Computed values

hexagonal TaMoS4 (P-6m2, #187), arsenic on the sulfur site (next to 3 Mo), sublattice concentration 1/16
functional: DFT (PBE)
remark: doubtful
density of states within about 0.4 eV of the Fermi energy: 0.461 states/eV per atom